Simulation summary

formula, symmetry, method, unscreened intraband plasma energy [eV], minimum unscreened plasma energy over polarizations [eV], lowest-energy plasmon [eV], absorptance averaged over the solar spectrum in the opaque limit [%], VLT (10 nm film) [%], spectral width of the indefinite-permittivity range [eV]
SrNiRuP2, I-4m2, r2SCAN, 3.98, 2.91, 16.52, 50, 38, 0.00